Computed values

a single Co adatom on the Cu(100) surface whose outermost layer is one-quarter Zn was studied in r2SCAN+rVV10 (remark: the added element's arrangement is assumed), where its nearest-neighbour distance to Cu at the saddle point for the most facile hop equals 2.29 Å, its adatom height at the transition state of the easiest hop, relative to the clean surface's outermost atom equals 1.81 Å, its QTAIM (Bader) charge at the saddle point of the lowest-barrier hop equals 0.11 e and its magnitude of the Hirshfeld atomic spin population N↑ − N↓ of the adatom at the easiest hop's saddle point equals 2.17 Bohr magnetons.